Calculated properties

Compound, Space group, Case, Theory, Remark, Result
CdHgS₄Zn₂, P3m1, "(0001) biaxial strain, ε_∥ = +2.4%, ε_⊥ = 0", PBEsol, -, mean NN distance 2.409 Å; shortest center-to-vertex distance in the Hg coordination polyhedron 2.541 Å; maximum first-shell Hg–neighbour separation r_max 2.547 Å
Ti2CSn, P63/mmc, on the lattice of Hf2CSn, PBE, -, mean NN distance 2.456 Å; mean distance d_avg of the 3 nearest atoms from the Ti site 2.212 Å
B₂Ga₂N₃P, Cm, at the lattice parameters of Al₂B₂N₃P, PBE, -, mean NN distance 1.692 Å; average first-shell bond length around the Ga site 1.928 Å
Al₂As₅B₂In₄Sb₃, Amm2, under +3.38% shear between [100] and [010], r2SCAN, -, mean NN distance 2.381 Å; shortest center-to-vertex distance in the Al coordination polyhedron 2.449 Å; maximum first-shell Al–neighbour separation r_max 2.619 Å
hafnium disulfide (HfS₂), P-3m1, at the lattice parameters of HfSe₂, PBE+D3(BJ), -, mean NN distance 2.570 Å; mean distance d_avg of the 3 nearest atoms from the S site 2.570 Å
In2GaAs2Sb, Cm, "+1.6% biaxial strain in the (100) plane, other dimensions held", r2SCAN, -, mean NN distance 2.591 Å; shortest center-to-vertex distance in the As coordination polyhedron 2.477 Å; maximum first-shell As–neighbour separation r_max 2.685 Å
Hf₂O₁₀Zr₃, C2/m, under +1.5% shear between [001] and [010], r2SCAN, -, mean NN distance 2.182 Å; shortest center-to-vertex distance in the Zr coordination polyhedron 2.191 Å; maximum first-shell Zr–neighbour separation r_max 2.216 Å
C₂SiW, P3m1, under +3% shear between [11-20] and [1-100], PBEsol, -, mean NN distance 1.917 Å; shortest center-to-vertex distance in the W coordination polyhedron 1.976 Å; maximum first-shell W–neighbour separation r_max 2.097 Å
IrRh, Pmmm, "-1.5% strain along [001], no Poisson relaxation", r2SCAN, -, mean NN distance 2.655 Å; shortest center-to-vertex distance in the Rh coordination polyhedron 2.651 Å; maximum first-shell Rh–neighbour separation r_max 2.707 Å
WMoN2, P-3m1, +1.5% shear strain between [0001] and [1-100], PBE, -, mean NN distance 2.175 Å; shortest center-to-vertex distance in the Mo coordination polyhedron 2.177 Å; maximum first-shell Mo–neighbour separation r_max 2.202 Å
C₂SiTa, P-4m2, at the lattice parameters of VSiC₂, PBE, -, mean NN distance 1.898 Å; mean distance d_avg of the 4 nearest atoms from the Ta site 2.025 Å
CZTSe (Cu₂ZnSnSe₄), I-42m, "(001) biaxial strain, ε_∥ = +2.4%, ε_⊥ = 0", r2SCAN, -, mean NN distance 2.479 Å; shortest center-to-vertex distance in the Zn coordination polyhedron 2.518 Å; maximum first-shell Zn–neighbour separation r_max 2.518 Å
HZO (HfZrO₄), P2₁/m, under +1.12% shear between [001] and [010], PBE, -, mean NN distance 2.067 Å; shortest center-to-vertex distance in the Zr coordination polyhedron 2.076 Å; maximum first-shell Zr–neighbour separation r_max 2.083 Å
AlGa₂N₅Sc₂, I4mm, at the lattice parameters of Sc₂In₂AlN₅, PBE, -, mean NN distance 2.134 Å; mean distance d_avg of the 6 nearest atoms from the Ga site 2.239 Å
Ba₂O₆TiZr, P4/mmm, "(001) biaxial strain, ε_∥ = +2.4%, ε_⊥ = 0", PBEsol, -, mean NN distance 2.214 Å; shortest center-to-vertex distance in the Zr coordination polyhedron 2.056 Å; maximum first-shell Zr–neighbour separation r_max 2.150 Å
AgCuNi₄Sn₂, Pm, under +4.5% shear between [001] and [010], PBEsol, -, mean NN distance 2.561 Å; shortest center-to-vertex distance in the Sn coordination polyhedron 2.578 Å; maximum first-shell Sn–neighbour separation r_max 2.820 Å
C₃Ge₂PbSi₄, P3m1, at the lattice parameters of SnSi₄C₃Ge₂, PBEsol, "doubtful: the k-mesh, or the interpolation on it, may be too coarse", mean NN distance 2.097 Å; mean distance d_avg of the 10 nearest atoms from the Pb site 3.136 Å
potassium hexabromoselenate (K₂SeBr₆), Fm-3m, "(001) biaxial strain, ε_∥ = +1%, ε_⊥ = 0", PBEsol, -, mean NN distance 2.815 Å; shortest center-to-vertex distance in the Se coordination polyhedron 2.567 Å; maximum first-shell Se–neighbour separation r_max 2.569 Å
cubic strontium fluoride, -, "(001) biaxial strain, ε_∥ = -2.25%, ε_⊥ = 0", PBEsol, -, mean NN distance 2.460 Å; shortest center-to-vertex distance in the F coordination polyhedron 2.460 Å; maximum first-shell F–neighbour separation r_max 2.460 Å
Ti₃W₄, Fmmm, "+1.6% strain along [001], no Poisson relaxation", PBE, -, mean NN distance 2.753 Å; shortest center-to-vertex distance in the Ti coordination polyhedron 2.765 Å; maximum first-shell Ti–neighbour separation r_max 3.422 Å
K2PdC2, P-3m1, on the lattice of Rb2PdC2, PBEsol, -, mean NN distance 2.156 Å; mean distance d_avg of the 12 nearest atoms from the K site 3.492 Å
NiPdSi₂, P2₁/m, at the lattice parameters of NiPdGe₂, PBE, -, mean NN distance 2.414 Å; average first-shell bond length around the Si site 2.555 Å
WMoCuAl5, P4/mmm, +2.25% shear strain between [110] and [001], PBEsol, -, mean NN distance 2.654 Å; shortest center-to-vertex distance in the Al coordination polyhedron 2.652 Å; maximum first-shell Al–neighbour separation r_max 2.872 Å
alpha-SnSe, Pnma, +1.2% shear strain between [001] and [100], rVV10, -, mean NN distance 2.813 Å; shortest center-to-vertex distance in the Sn coordination polyhedron 2.811 Å; maximum first-shell Sn–neighbour separation r_max 2.854 Å
zinc arsenide (Zn₃As₂), P4₂/nmc, at the lattice parameters of Zn₃P₂, PBEsol, -, mean NN distance 2.383 Å; average first-shell bond length around the As site 2.432 Å
HgMnS2, Cm, on the lattice of CdMnS2, PBEsol, -, mean NN distance 2.381 Å; mean distance d_avg of the 4 nearest atoms from the Hg site 2.523 Å
nickel monosilicide (NiSi), P2₁3, at the lattice parameters of RuSi, PBE, -, mean NN distance 2.393 Å; mean distance d_avg of the 13 nearest atoms from the Ni site 2.709 Å
Al2SiO5, Pnnm, "+4.5% uniaxial strain along [001], other dimensions held", PBEsol, -, mean NN distance 1.724 Å; shortest center-to-vertex distance in the O coordination polyhedron 1.639 Å; maximum first-shell O–neighbour separation r_max 1.868 Å
beta-NaFeO2-type magnesium silicon nitride, -, under +2.25% shear between [010] and [001], LDA, -, mean NN distance 1.816 Å; shortest center-to-vertex distance in the N coordination polyhedron 1.724 Å; maximum first-shell N–neighbour separation r_max 1.756 Å
vanadium pentoxide (V₂O₅), -, "two-dimensional crystal, ε_biax = +1.5% in plane", PBE, -, mean NN distance 1.710 Å; thickness d from the bottommost to the topmost atom 6.989 Å; shortest center-to-vertex distance in the V coordination polyhedron 1.575 Å
copper gallium oxide (CuGaO₂), P6₃/mmc, at the lattice parameters of CuAlO₂, PBE, -, mean NN distance 1.858 Å; mean distance d_avg of the 6 nearest atoms from the Ga site 1.956 Å
Ta2NbC3, Pmc21, on the lattice of Ta2NbN3, PBE, -, mean NN distance 2.128 Å; mean distance d_avg of the 5 nearest atoms from the C site 2.167 Å